Computed values

Within r²SCAN+rVV10//rev-vdW-DF2, Al(CH3)3Cl* + RuCl(CO)3* -> Ru(CH3)Cl(CO)3* + Al(CH3)2Cl* on Al-terminated RuAl (100) (remark: this method puts whole depositions too far uphill; an adsorbate has partly split) is found to have a ΔE of reaction with adsorbates at infinite separation of 0.80 eV.
Be on Si's site in 4H-SiC (P63mc) (on the 2b site with 4 C neighbours at a mean 1.89 Å, with the pure elements as reservoirs) was studied in rev-vdW-DF2 with HSE06 band edges (remark: a lower state may be missing; not checked against measurements), where its midgap formation energy equals 2.44 eV and its thermodynamically stable charge state at EF = E_VBM + Eg/2 equals -2 e.
antipolar orthorhombic Hf0.5Zr0.5O2 (space group Pbca) in which yttrium and germanium substitute for 6.25% and 3.12% of the cations, respectively, and 1.56% of the oxygen sites are left empty to compensate (zero stress, one Zr15Hf14Y2GeO63 special quasirandom structure (SQS)) was studied in r²SCAN+rVV10, where its unit-cell volume per cation site equals 33.45 Å3.
Within r²SCAN-D4//ωB97X-D3(BJ), RhCl(CO)2 + (CH3)2NNH2 → Rh(CH3N(CH3)NH)(CO)2 + HCl (protonolysis, gas phase) (remark: the same calculation in ωB97M-V missed its lab check on activation energies; the saddle lies below the separated products) is found to have a singlet TS enthalpy relative to isolated reactants (T = 298 K) of -60.3 kJ/mol.
Within TASK on r²SCAN geometries, 3C-SiC (F-43m) with Al on 3.12% of the C sites (1.5×10²¹ cm⁻³) (periodic array of neutral dopants, at the undoped r2SCAN lattice, no spin-orbit coupling) (remark: not checked against measurements; one dopant per cell can't show mixed charge states) is found to have a number of free carriers per dopant atom in the host bands of 0.00.
aqueous [Ta(NCS)(OH)4(H2O)] (octahedral, singlet, ligand bound by 1 N; ligand, in any protonation state: thiocyanate) was studied in B3LYP-D4/C-PCM with 12 explicit outer waters, where its mean tantalum–ligand nitrogen bond length equals 2.177 angstrom, its mean Ta–O(hydroxido) bond length equals 1.934 angstrom, its average Ta–O distance to the coordinated water molecules equals 2.285 angstrom, its number of hydrogen bonds donated to outer-sphere water molecules equals 6 and its number of solute–outer water hydrogen bonds with the solute as acceptor equals 5.
Within DFT-HSE06, V_O defect in the interface region of Al2O3 on GaN(0001) (1.1 Å into the amorphous Al2O3 from interface 2, the N face, (000-1), of GaN against Al2O3, total charge 0, reaction: among the atoms of the O vacancy + H2, a step that breaks O-Al, Al-O, Al-Al, Al-H and O-H and forms Al-O, Al-H, Al-H, Al-O, Al-H, Al-O and Al-H) (remark: one path at one site in one model; the start differs between HSE06 and r2SCAN; not checked against measurements) is found to have a ΔE_rxn of -1.74 eV.
an isolated Ti⁰–Ba⁰ atom pair (lowest state found, head-on (180° c.m. scattering), c.m. energies) was studied in scalar-relativistic Hartree-Fock (remark: not checked against measurements), where its r_min at 3 eV equals 2.297 angstrom, its r_min at 10 eV equals 1.839 angstrom, its r_min at 30 eV equals 1.498 angstrom, its r_min at 100 eV equals 1.159 angstrom, its r_min at 300 eV equals 0.882 angstrom and its r_min at 1000 eV equals 0.616 angstrom.
Within LAK on r²SCAN geometries, an In atom (bonded to 6 O; 3.90 Å from the defect) at interstitial H (charge -1; as H on metal; nearest metals In at 1.9 Å, In at 1.9 Å, In at 2.6 Å, In at 2.6 Å and In at 3.8 Å) in amorphous In2O3 (remark: such values missed their lab check, which had only other elements; a learned potential made the glass; usually not the lowest form at this charge) is found to have a ¹¹⁵In quadrupole coupling C_Q (eQV_zz/h) of 192 MHz.
A C atom (bonded to 3 F and C; one of 2 alike) of intact adsorbed hexafluoroacetylacetone (enol) on clean (100)-oriented TiN surface (at a coverage of 0.86/nm²) was studied in r²SCAN on r²SCAN+rVV10 geometries (remark: at best metastable, as a reacted form is lower), where its ground-state q_Bader(C) equals 1.77 e, its C Bader charge (core-hole state, incl. hole charge) equals 0.75 e, its Bader electrons gained by the adsorbate upon core-hole creation (overestimates the charge transfer) equals 0.55 and its initial-state ΔBE(C 1s) range across like atoms (max − min) equals 0.29 eV.
the F-loss channel forming SeF3⁻ in DEA to gaseous SeF4 was studied in r²SCAN-D4//ωB97X-D3(BJ) (remark: not checked against measurements), where its reaction threshold energy from thermochemistry at 0 K equals 0.90 eV.
an O vacancy with added NH near the interface of amorphous HfO2 on amorphous In2O3 (0.6 Å into the amorphous In2O3 from interface 1) was studied in DFT-r2SCAN (remark: one site in one model; one charge is only metastable; the glass itself may hold the carrier; includes a wider rearrangement of the stack; the same calculation in HSE06 missed its lab check), where its +2/+1 trap level above the valence band edge of amorphous In2O3 equals 1.39 eV.
Within r²SCAN on HSE06 geometries, Co on Ga's site in InGaZnO4 (P2/m) (Ga and Zn ordered in rows, charge +1, spin 3/2, about Cs symmetry, nucleus: O with 1 Co at 1.86 Å, 2 Zn at 2.01 Å and 1 Ga at 2.16 Å, 1.86 Å from the atom with the most spin) (remark: the ground state is unsure) is found to have a spin density integrated over the atom's Voronoi cell of 0.164 electrons.
the Langmuir–Hinshelwood step cyclo[CCCH2CH2CCHCH2CH](a) + O(a) → cyclo[CCCH2CH2CCCH2CH](a) + OH(a) over Rh(211) was studied in harmonic transition-state theory on optB88-vdW//rev-vdW-DF2 (remark: the same calculation in rev-vdW-DF2 missed its lab check on barriers), where its log10 of the forward reaction rate per site in s⁻¹ at unit coverages and 200 °C equals -0.8, its log10 of the forward reaction rate per site in s⁻¹ at unit coverages and 300 °C equals 1.6, its log10 of the forward reaction rate per site in s⁻¹ at unit coverages and 400 °C equals 3.3 and its base-10 logarithm of the per-site reverse rate constant in s⁻¹ at 300 °C and unit coverages equals -4.6.
polar orthorhombic (Pca21) Hf0.5Zr0.5O2 with Sr on 6.25% of the cation sites and compensating vacancies on 3.12% of the O sites ((111) film, εxx = εyy = 0%, single SQS cell (Hf15Zr15Sr2O62)) was studied in r²SCAN+rVV10 (remark: not checked against measurements), where its mean static relative permittivity at constant strain equals 23.2, its static relative permittivity εr along the film normal at constant strain equals 23.9, its direction-averaged optical permittivity equals 4.77, its static relative permittivity εr along the long axis a at constant strain equals 20.8, its ε22(0), electronic plus ionic, at fixed strain equals 23.4 and its εcc(0) at fixed strain, c being the polar axis equals 25.4.
the gas-phase ion-pair formation e⁻ + MeNO2 → CH2NO2⁺ (rearranged) + H⁻ + e⁻ (parent molecule: nitromethane) was studied in ωB97M-V//ωB97X-D3(BJ) (remark: not checked against measurements), where its reaction threshold energy from thermochemistry at 0 K equals 12.70 eV.